CaY2O2 (space group I4/mmm) was studied in r²SCAN+rVV10, where its net moment equals 0.00 μB per atom.
ordered Hf$_{0.75}$Ti$_{0.25}$N (space group #166) was studied in the RPA on the rivals' mixture (on r²SCAN's orbitals), where its energy above the rivals' mixture by the RPA equals 28 meV per atom.